Simulation summary

We ran r²SCAN ΔSCF on r²SCAN+rVV10 geometries on an O atom (in C9H23HfN2O; bonded to C and Hf; accepting an H bond from O) of the adsorbed product of the step O-Hf(NEtMe)3* + iPrOH → O-Hf(NEtMe)2(OiPr)* + HNEtMe (earlier: Hf(NEtMe)4 binds at O-H and loses NEtMe as HNEtMe) on α-cristobalite SiO2(101) with 4.9 single silanols per nm² (coverage 0.61 per nm²) (remark: its lab check passed, but had no case like this; the product may have lower forms) and found that its core-level O 1s binding energy (from the vacuum level of the adsorbate-free surface, calibrated to one measured line) is 536.51 eV, its core-level O 1s binding-energy shift (relative to the substrate's own line) is -1.46 eV, its initial-state part of the O 1s shift (relative to the substrate's own line) is -0.71 eV and its final-state (screening) part of the O 1s shift (relative to the substrate's own line) is -0.75 eV.
When an O atom (bonded to 3 Ru of the surface; one of 2 alike) of reacted RuO4 (split into O2Ru (on Ru) and 2 × O (on Ru)) on clean Ru(0001) surface (0.99 nm⁻² coverage) is calculated with PBEsol ΔSCF on r²SCAN+rVV10 geometries (remark: its lab check passed, but had no case like this; other products may be lower), the core-level O 1s binding energy (from the Fermi level, calibrated to one measured line) is 530.55 eV.
We ran r²SCAN ΔSCF on an O atom (bonded to 3 Hf at 1.99 to 2.12 Å; 3.0 Å from the defect's centre; 4.3 Å into the monoclinic HfO2(001) from the electrode's outer plane) at Al on Hf's site (2.8 Å into the monoclinic HfO2(001) from the electrode's outer plane) in a stack of monoclinic HfO2(001) between Ti3AlC(001) electrodes (remark: atoms' shifts narrowly missed their lab check; one small model of the interface; the stack's own moments are left out; the oxide's binding energies are probably too high) and found that its core-level O 1s binding energy (from the Fermi level, calibrated to one measured line) is 531.29 eV.
We ran r²SCAN ΔSCF on r²SCAN+rVV10 geometries on a surface O atom (bonded to 3 Al, and to Hf of the adsorbate; level with the adsorbate-free surface's top heavy atom) beside the adsorbed product of the step HfCl3* → HfCl2* + Cl* (earlier: HfCl4 dissociates at its bond to Cl) on Al2O3(0001) (α phase, clean surface) (0.73 nm⁻² coverage) (remark: its lab check passed, but had no case like this; the product may have lower forms) and found that its core-level O 1s binding energy (from the vacuum level of the adsorbate-free surface, calibrated to one measured line) is 536.74 eV, its core-level O 1s binding-energy shift (relative to the substrate's own line) is 1.40 eV, its initial-state part of the O 1s shift (relative to the substrate's own line) is 1.48 eV and its final-state (screening) part of the O 1s shift (relative to the substrate's own line) is -0.08 eV.
When a surface O atom (bonded to H and Si, and to Hf of the adsorbate; donating an H bond to O; level with the adsorbate-free surface's top heavy atom) beside intact adsorbed HfI4 on (2×1)-reconstructed Si(100) surface with one Si–OH and one Si–H per dimer, all Si–OH on the same side of the row (0.85 nm⁻² coverage) is calculated with HSE06 ΔSCF on r²SCAN+rVV10 geometries (remark: its lab check passed, but had no case like this), the core-level O 1s binding energy (from the vacuum level of the adsorbate-free surface, calibrated to one measured line) is 537.42 eV.
We ran PBEsol ΔSCF on r²SCAN+rVV10 geometries on an O atom (bonded to C, and to Mo of the surface) of intact adsorbed tricarbonyl(1,3-cyclohexadiene)ruthenium on bare Mo(110) (coverage 0.89 per nm²) (remark: its lab check passed, but had no case like this) and found that its core-level O 1s binding energy (from the Fermi level, calibrated to one measured line) is 530.88 eV.
When an O atom (bonded to 3 Al at 1.81 to 1.86 Å; 5.1 Å into the amorphous Al2O3 from the electrode's outer plane) in a stack of TaN(001)/a-Al2O3/TaN(001) stack with 4.8 extra O atoms per nm² is calculated with PBEsol ΔSCF on r²SCAN geometries (remark: atoms' shifts narrowly missed their lab check; one small model of the interface; the stack has a lower, rebuilt form; the oxide's binding energies are probably too high), the core-level O 1s binding energy (from the Fermi level, calibrated to one measured line) is 532.23 eV.
When an O atom (in C2H3O2; bonded to C, and to Mg of the surface; accepting an H bond from O; one of 2 alike) of reacted acetic acid (split into C2H3O2 (on Mg) and H (on O)) on clean (100)-oriented MgO surface (0.71 nm⁻² coverage) is calculated with r²SCAN ΔSCF on r²SCAN+rVV10 geometries (remark: other products may be lower), the core-level O 1s binding energy (from the vacuum level of the adsorbate-free surface, calibrated to one measured line) is 536.05 eV, the core-level O 1s binding-energy shift (relative to the substrate's own line) is 2.18 eV, the initial-state part of the O 1s shift (relative to the substrate's own line) is 1.43 eV and the final-state (screening) part of the O 1s shift (relative to the substrate's own line) is 0.75 eV.